First-principles data

ordered ZnS<sub>0.5</sub>Te<sub>0.5</sub> in #156, uniaxially strained by +3% along [11-20], zero transverse strain by revTPSS => computed band gap 0.5 eV; vs experimental value: unstrained ZnS0.5Te0.5 (alloy): band gap 2.36 eV
Hf<sub>2</sub>VSSe<sub>5</sub> in #156, using the Hf<sub>2</sub>SnSSe<sub>5</sub> cell parameters by r2SCAN+rVV10 => density of states within about 0.2 eV of the Fermi level 0.286 states/eV per atom, spin polarisation near the Fermi level 80.94 %, largest spin moment on one atom 1.581 μB